{"formula": "amorphous WO3 slab model of tungsten native oxide with 4.1 OH/nm² relative to an amorphous HfO2 slab with 6.7 OH/nm²", "case": "initial uptake of MoO2Cl2 after the inhibitor acetylacetone (enol) (100 Pa; a layer with a one-molecule gap in each cell wherever it stays), precursor partial pressure 10 Pa", "xc": "transition-state theory on HSE06-D3(BJ)//r²SCAN+rVV10 (no better than guessing on published processes)", "remark": "r2SCAN+rVV10 missed its lab check on sticking probabilities; first steps on ideal surfaces, not a film's selectivity; one patch of a glass that a learned potential made; the limits are for a further step that takes 1 s or no time; this approach missed its lab check on selectivity; uptake on HfO2 is rough; uptake on oxidised W is rough", "lower bound of log10 of the oxidized-W-to-HfO2 uptake-rate ratio at 250 °C": -1.9, "upper limit of log10 of the uptake rate on oxidised W over that on HfO2 at 250 °C": -0.1}